Calculated properties

low-density a-InGaZnO4 (ρ = 5.53 g/cm³), O atom (bonded to 1 In and 2 Ga; 2.99 Å from the defect) at an O vacancy (charge 0; the missing O was bonded to 1 In and 2 Ga; nearest metals Ga at 1.6 Å, In at 1.7 Å, Ga at 2.5 Å, Zn at 3.0 Å and Ga at 3.5 Å) by LAK on r2SCAN geometries (remark: such values missed their lab check; a learned potential made the glass) -> ¹⁷O NMR quadrupolar coupling parameter C_Q 3.48 MHz